r²SCAN+U run on MgMoO3 [P-1] finished: D_calc = 5.10 g/cm³, E_compound − E_competing phases = 54 meV per atom
DFT-r2SCAN run on NaTaWSi4As2P6 [Pmma] finished: magnetic moment per atom = 0.0 μ_B/atom
r²SCAN+rVV10 run on AcSBr [Pnma] finished: magnetic moment per atom = 0.0 μ_B/atom
r²SCAN+rVV10 run on Li2SiS3 [Cmc2_1] finished: volume = 19 Å³/atom
DFT-r2SCAN run on LaSc2O4 [C2/m] finished: magnetic moment per atom = 0.0 μ_B/atom
r²SCANh run on Cu15In8GaAl8S32 [P-4] finished: E_form = -0.8 eV atom⁻¹
DFT-r2SCAN run on AuNb29N50 [Amm2] finished: volume = 13 Å³/atom
r²SCAN+rVV10 run on Gd3NTe3 [Pnma] (remark: the magnetic order is undecided) finished: magnetic moment per atom = 1.0 μ_B/atom
r²SCAN+rVV10 run on PbBi2S4 [Pnma] finished: E_form = -0.5 eV atom⁻¹
DFT-r2SCAN run on Ce3O [P4/nmm] finished: largest site-resolved magnetic moment = 0.69 μ_B, μ_0M = 0.00 T, magnitude of the spin polarization at the Fermi level = 0.00 %
DFT-r2SCAN run on OsIr [Pmma] finished: G-modulus = 199 GPa, E = 512 GPa
r²SCAN+rVV10 run on Ta2SiTe4 [P2_1/c] finished: G-modulus = 29 GPa, E = 70 GPa
DFT-HSE06 run on Sr10O4(AsO3)3(AsO4) [P1] finished: calculated min. direct gap = 4.57 eV, D_calc = 4.41 g/cm³
DFT-HSE06 run on Zn2PCl [Pna21] finished: calculated band gap E_g = 3.0 eV
DFT-r2SCAN run on HfNiGe [Pnma] finished: volume = 15 Å³/atom
r²SCAN+rVV10 run on Na2Sr3LaCuZn4Si5 [R3m] finished: flatness of the equilibrium crystal habit = 4.57, dominant facet family's share of the equilibrium crystal shape (ECS) area = 71 %, Wulff-averaged surface energy = 0.48 J/m², formation energy of a 5 nm nanoparticle = -0.304 eV atom⁻¹
r²SCANh run on Ca4CuAsS3 [P6_3/mmc] finished: E_form = -2.0 eV atom⁻¹
DFT-r2SCAN run on Fe5Ge3B [P6_3/mcm] finished: volume = 11 Å³/atom
r²SCAN+U run on MoO3 [P2/c] finished: E_form = -1.9 eV atom⁻¹; vs measured: MoO3 (molybdite, Pnma): formation enthalpy = -745.2 kJ/mol (298 K)
DFT-r2SCAN run on Zr4SiC2 [Cmcm] finished: magnetic moment per atom = 0.0 μ_B/atom
DFT-HSE06 run on pyrochlore Dy2Sn2O7 (remark: 4f levels left out) finished: calculated band gap E_g = 4.5 eV
the study of doping limits (r²SCAN, against HSE06's band edges) run on Mg2GeSe4 [Pnma] finished: E_pin(p-type) − E_VBM = 0.15 eV, n-type doping limit below the conduction band minimum = 0.32 eV, lower of the n-type and p-type doping limits = 0.15 eV
DFT-HSE06 run on SrCa2CdO4 [R-3m] finished: calculated min. direct gap = 4.15 eV, calculated band gap in the presence of spin-orbit coupling = 4.00 eV
r²SCAN+rVV10 run on Ag [P-3m1] (remark: with most of the surface rearranged) finished: Wulff-averaged surface energy = 1.00 J/m², dominant facet family's share of the equilibrium crystal shape (ECS) area = 36 %, flatness of the equilibrium crystal habit = 1.51, elongation of the crystal's equilibrium form = 1, equilibrium morphology sphericity = 0.90, formation energy of a 5 nm nanoparticle = 0.201 eV atom⁻¹; vs measured: Ag (Fm-3m): mean surface energy = 1.14 J/m² (crystal-vapor)